crystal & symmetry & functional & result \\
\hline
Si2SeS3 & Cm & r2SCAN meta-GGA & one-dimensional √⟨u²⟩ for Si at 0 K 5.4 pm; one-dimensional √⟨u²⟩ for Si at 300 K 14.5 pm; one-dimensional √⟨u²⟩ for S at 0 K 6.2 pm; one-dimensional √⟨u²⟩ for S at 300 K 16.3 pm; one-dimensional √⟨u²⟩ for Se at 0 K 5.2 pm; one-dimensional √⟨u²⟩ for Se at 300 K 16.3 pm \\
Mg2SeS & R-3m & r2SCAN meta-GGA & one-dimensional √⟨u²⟩ for Mg at 0 K 6.1 pm; one-dimensional √⟨u²⟩ for Mg at 300 K 10.2 pm; one-dimensional √⟨u²⟩ for S at 0 K 5.2 pm; one-dimensional √⟨u²⟩ for S at 300 K 8.7 pm; one-dimensional √⟨u²⟩ for Se at 0 K 4.2 pm; one-dimensional √⟨u²⟩ for Se at 300 K 8.6 pm \\
NaBa3NbO6 & R-3c & r2SCAN meta-GGA & one-dimensional √⟨u²⟩ for O at 0 K 6.2 pm; one-dimensional √⟨u²⟩ for O at 300 K 9.6 pm; one-dimensional √⟨u²⟩ for Na at 0 K 6.3 pm; one-dimensional √⟨u²⟩ for Na at 300 K 10.7 pm; one-dimensional √⟨u²⟩ for Nb at 0 K 3.3 pm; one-dimensional √⟨u²⟩ for Nb at 300 K 6.6 pm \\
cubic aluminum nitride & F-43m & r2SCAN meta-GGA & one-dimensional √⟨u²⟩ for N at 0 K 4.8 pm; one-dimensional √⟨u²⟩ for N at 300 K 5.9 pm; one-dimensional √⟨u²⟩ for Al at 0 K 4.2 pm; one-dimensional √⟨u²⟩ for Al at 300 K 5.6 pm \\
Cu2AlBSe4 & I-4 & r2SCAN meta-GGA & one-dimensional √⟨u²⟩ for B at 0 K 5.9 pm; one-dimensional √⟨u²⟩ for B at 300 K 8.7 pm; one-dimensional √⟨u²⟩ for Al at 0 K 5.1 pm; one-dimensional √⟨u²⟩ for Al at 300 K 8.8 pm; one-dimensional √⟨u²⟩ for Cu at 0 K 5.1 pm; one-dimensional √⟨u²⟩ for Cu at 300 K 11.6 pm \\
zinc blende ZnS & F-43m & r2SCAN meta-GGA & one-dimensional √⟨u²⟩ for S at 0 K 5.0 pm; one-dimensional √⟨u²⟩ for S at 300 K 9.5 pm; one-dimensional √⟨u²⟩ for Zn at 0 K 4.8 pm; one-dimensional √⟨u²⟩ for Zn at 300 K 10.8 pm \\
GaAlSb2 & R3m & r2SCAN meta-GGA & one-dimensional √⟨u²⟩ for Al at 0 K 5.4 pm; one-dimensional √⟨u²⟩ for Al at 300 K 10.5 pm; one-dimensional √⟨u²⟩ for Ga at 0 K 4.5 pm; one-dimensional √⟨u²⟩ for Ga at 300 K 10.7 pm; one-dimensional √⟨u²⟩ for Sb at 0 K 3.9 pm; one-dimensional √⟨u²⟩ for Sb at 300 K 9.8 pm \\
melilite-type Sr2MgGe2O7 & - & r2SCAN meta-GGA & one-dimensional √⟨u²⟩ for Sr at 0 K 4.4 pm; one-dimensional √⟨u²⟩ for Sr at 300 K 10.8 pm \\
MgZn3Se4 & P-43m & r2SCAN meta-GGA & one-dimensional √⟨u²⟩ for Mg at 0 K 5.9 pm; one-dimensional √⟨u²⟩ for Mg at 300 K 11.3 pm; one-dimensional √⟨u²⟩ for Zn at 0 K 4.9 pm; one-dimensional √⟨u²⟩ for Zn at 300 K 11.4 pm; one-dimensional √⟨u²⟩ for Se at 0 K 4.3 pm; one-dimensional √⟨u²⟩ for Se at 300 K 9.9 pm \\
Ga3AlN4 & Pm & r2SCAN meta-GGA & one-dimensional √⟨u²⟩ for N at 0 K 4.8 pm; one-dimensional √⟨u²⟩ for N at 300 K 6.0 pm; one-dimensional √⟨u²⟩ for Al at 0 K 4.2 pm; one-dimensional √⟨u²⟩ for Al at 300 K 5.7 pm; one-dimensional √⟨u²⟩ for Ga at 0 K 3.5 pm; one-dimensional √⟨u²⟩ for Ga at 300 K 5.7 pm \\
ZnO2 (zinc peroxide) & Pa-3 & r2SCAN meta-GGA & one-dimensional √⟨u²⟩ for O at 0 K 5.4 pm; one-dimensional √⟨u²⟩ for O at 300 K 7.4 pm; one-dimensional √⟨u²⟩ for Zn at 0 K 4.1 pm; one-dimensional √⟨u²⟩ for Zn at 300 K 7.5 pm \\
β-gallium(II) sulfide & P63/mmc & r2SCAN meta-GGA & one-dimensional √⟨u²⟩ for S at 0 K 5.0 pm; one-dimensional √⟨u²⟩ for S at 300 K 9.8 pm; one-dimensional √⟨u²⟩ for Ga at 0 K 4.4 pm; one-dimensional √⟨u²⟩ for Ga at 300 K 10.0 pm \\